Within rev-vdW-DF2, the CH2C(O)CHC(C)O* fragmentation step giving CH2C(CH)O* + CCO* on an Ru(10-11) slab is found to have a length of the breaking C-C bond at the TS of 2.11 Å, a modulus of the imaginary harmonic frequency of the transition structure on a rigid slab of 491 cm-1, a q_ads(TS), net Bader charge of -1.41 e and a ZPVE correction to the forward barrier height of -0.10 eV.